DFT results

At the PBEsol on HSE06 geometries level, In on Si's site next to interstitial Fe in diamond cubic Si in Fd-3m (charge +1, spin 2, about Cs symmetry, nucleus: Si with 4 Si at 2.34 to 2.35 Å, 4.83 Å from the atom with the most spin) (remark: another electronic state than HSE06's; not a gapped ground state in this method) shows a Voronoi spin population of the atom of 0.020 electrons.